Simulation summary

α-GaN, fluorine-calcium pair (F_N–Ca_Ga), charge 0, spin 1/2, about C1 symmetry, nucleus: Ga with 3 N at 1.96 Å, with the most spin by r2SCAN on HSE06 geometries (remark: this charge is never the stable one; the isotropic part lacks core polarization; in a test radical the isotropic part was over 25% off the all-electron value) -> A_iso(⁶⁹Ga) 2154 MHz, axial hyperfine coupling constant b of ⁶⁹Ga (with A∥ = a + 2b) 97.5 MHz
monoclinic Ga₂O₃, sulfur-indium pair (S_O–In_Ga), charge +1, spin 1/2, on the O site with 3 Ga at a mean 1.91 Å and the Ga site with 6 O at a mean 2.00 Å, about C1 symmetry, nucleus: Ga with 3 O at 1.81 to 1.83 Å and 1 S at 2.23 Å, 2.23 Å from the atom with the most spin by HSE (remark: this charge is never the stable one; the isotropic part lacks core polarization) -> A_iso(⁶⁹Ga) -38.7 MHz, axial hyperfine coupling constant b of ⁶⁹Ga (with A∥ = a + 2b) -1.41 MHz
zinc-blende GaP [F-43m], Pd on Ga's site, charge 0, spin 3/2, about Td symmetry, nucleus: Ga with 4 P at 2.36 Å, 6.67 Å from the atom with the most spin, mean of 12 alike by PBEsol on HSE06 geometries (remark: the ground state is unsure; the isotropic part lacks core polarization) -> A_iso(⁶⁹Ga) -2.23 MHz, axial hyperfine coupling constant b of ⁶⁹Ga (with A∥ = a + 2b) -0.08 MHz